Simulation summary

* N on O's site with added H near the interface of amorphous HfO2 on amorphous InGaZn4O7, 6.7 Å into the amorphous InGaZn4O7 from interface 1: DFT-r2SCAN (remark: one site in one model; includes a wider rearrangement of the stack; not checked against measurements) binding energy (positive if bound) relative to interstitial H 5.8 Å into the amorphous InGaZn4O7, Fermi level at mid-gap of amorphous InGaZn4O7 0.89 eV
* otherwise H-terminated Si(001)-(2×1), reaction SiH2* → Si* + H2(g) (elimination from an adsorbed fragment; the group's H leaves with one of its own H atoms) bridging neighbouring atoms of two dimers in one row (Si and Si), A = 2.36 nm² per surface cell: ωB97M-V//r²SCAN+rVV10 with a CCSD(T) cluster correction (remark: not checked against measurements) activation energy 2.13 eV, barrier for the back reaction of the adsorbed products 0.77 eV
* Os (osmium) in P6_3/mmc, hexagonal, free-standing [10-10] nanowire (d = 0.95 nm), 24 atoms per unit cell: RPBE on rescaled r²SCAN geometries (remark: functionals differ widely on its moments) largest local magnetic moment on any atom 0.25 μ_B, minimum local magnetic moment (negative if antiparallel to the largest) 0.00 μ_B, sum of local magnetic moments per 24-atom cell 1.58 μ_B
* CH3O adsorbed on Al/Rh-terminated RhAl(110), in-plane cell area 1.01 nm²: RPBE//rev-vdW-DF2 (remark: not checked against measurements; the surface itself rearranges; may be far too high, as forms that rebuild the surface were set aside) average formation energy per adsorbate at a coverage of 11.9 nm⁻², relative to gas-phase CH4, H2O and H2 1.74 eV
* non-crystalline In–Ga–Zn oxide with [In]:[Ga]:[Zn] = 1:1:4, O atom (neighbours Ga at 1.84 Å (which has 4 O), Zn at 1.94 Å (4 O), Zn at 2.00 Å (4 O), In at 2.41 Å (5 O)), pristine structure from quench run 3, 1 eV line broadening, absolute energy scale set by the measured peak of ZnO: r²SCAN with a full core hole (remark: such values missed their lab check; a learned potential made the glass) onset energy of the oxygen K-edge NEXAFS spectrum at the 0.25 Mb level 532.32 eV, normalized first moment of the O K-edge XAS spectrum over 528–548 eV 538.64 eV, O K-edge NEXAFS peak position (1st of 2) 536.7 eV, hν at the 2nd of 2 O K-edge absorption maxima 543.9 eV
* C (carbon) in Fd-3m, cubic, Cr_i: r²SCAN with HSE06 band edges (remark: a lower state may be missing; such peaks were too low in GaN) photoluminescence peak energy for radiative recombination of a valence-band hole with the defect in charge state -1 3.66 eV
* amorphous indium-gallium oxide (3:1 In:Ga), O atom (bonded to 2 In and 1 Ga; 2.67 Å from the defect) at an O vacancy holding one H (charge -1; as H on metal; the missing O was bonded to 3 In and 1 Ga; nearest metals Ga at 1.3 Å, In at 1.7 Å, In at 2.6 Å, In at 2.6 Å and In at 3.7 Å): DFT-r2SCAN (remark: such values missed their lab check; a learned potential made the glass; metals trap two of the electrons, and in HSE06 such forms are almost never as stable as charge +1) ¹⁷O C_Q 5.55 MHz, η (EFG) 0.32
* reaction Al(acac)(CH3)2* → Al(CH3)2* + acac* on Al-terminated θ-CuAl2(001), acac: acetylacetonate: harmonic transition-state theory on r²SCAN+rVV10//rev-vdW-DF2 (remark: the same calculation in rev-vdW-DF2 missed its lab check on barriers) lg(k_fwd/s⁻¹) at 200 °C 4.5, lg(k_fwd/s⁻¹) at 300 °C 6.0, lg(k_fwd/s⁻¹) at 400 °C 7.0, log10 of the reactive uptake coefficient per gas-surface collision at T = 300 °C 0.0
* C at the Σ7(321)[-111] symmetric tilt GB in fcc Cu, interstitial solute, areal density 1.05 nm⁻²: DFT-r2SCAN min. C-Cu interatomic distance, d_min 1.99 angstrom, Q_Bader of solute C -1.01 e, Δδ_n (normal expansion, relative to clean GB) 0.02 angstrom
* one Mg-for-Si substitution 0.5 Å deep in tetragonal MoSi2(112) with Si termination: rev-vdW-DF2 height of the magnesium atom over the uppermost atoms of the pristine surface 0.13 angstrom, Mg displacement from the ideal lattice site 0.61 angstrom, Mg–Si NN distance 2.73 angstrom, Mg–Mo NN distance 2.85 angstrom, Bader net atomic charge Q(Mg) 1.38 e, greatest distance moved by a host atom 0.32 angstrom
* gaseous Al(tBu)3, name: tris(tert-butyl)aluminium: ωB97M-V//ωB97X-D3(BJ) C 2p contribution to the hole orbital after ionisation without geometry relaxation 64 %, H 1s contribution to the hole orbital after ionisation without geometry relaxation 17 %, Al 3p contribution to the hole orbital after ionisation without geometry relaxation 13 %, C 2s contribution to the hole orbital after ionisation without geometry relaxation 4 %, RMS radius of the vertically ionized orbital 2.4 angstrom
* W2N (ditungsten nitride) in I4_1/amd, tetragonal, migration of the Ta interstitial: PBEsol on r²SCAN geometries (remark: not checked against measurements; the host's order may not be its lowest) ΔE (true interstitial − most stable form, on a host atom's site) 1.10 eV